O6 Pb1 Sn2 Sr1 in Imm2, orthorhombic / DFT (PBEsol) / speed of sound (shear waves, polycrystal) 2.901 km s⁻¹ / θD from the mean sound velocity 406.6 K
In3 O8 Sc1 Sr2 in Cm, monoclinic / DFT (PBEsol) / speed of sound (shear waves, polycrystal) 3.251 km s⁻¹ / θD from the mean sound velocity 458.6 K
Cl5 Cu1 Fr2 in P4/mmm, tetragonal / HSE06 hybrid DFT / speed of sound (shear waves, polycrystal) 1.237 km s⁻¹ / θD from the mean sound velocity 124.4 K
BeAlGaTe3Se in P1 / B3LYP+SOC / speed of sound (shear waves, polycrystal) 2.309 km s⁻¹ / θD from the mean sound velocity 248.0 K
Re1 V1 Zr2 in R-3m, rhombohedral / r2SCAN meta-GGA / speed of sound (shear waves, polycrystal) 2.695 km s⁻¹ / θD from the mean sound velocity 339.5 K
Ba1 Ir1 Ni1 O6 Sr1 in F-43m, cubic / DFT (PBEsol) / speed of sound (shear waves, polycrystal) 3.036 km s⁻¹ / θD from the mean sound velocity 438.1 K
B1 Hf1 in Cmcm, orthorhombic / DFT (PBEsol) / speed of sound (shear waves, polycrystal) 3.672 km s⁻¹ / θD from the mean sound velocity 516.8 K
Al1 B2 Ga2 N5 in R3m, rhombohedral / DFT (PBEsol) / speed of sound (shear waves, polycrystal) 4.695 km s⁻¹ / θD from the mean sound velocity 751.8 K